{"compound": "hexagonal TaB2", "system": "O-for-B substitution (O_B), substituted fraction x = 1/16", "method": "r²SCAN", "lattice parameter a [Å]": 3.123, "lattice constant c [Å]": 3.348, "average distance from the impurity site to the 3 nearest atoms [Å]": 1.853, "relative change in volume per atom [%]": 2.913}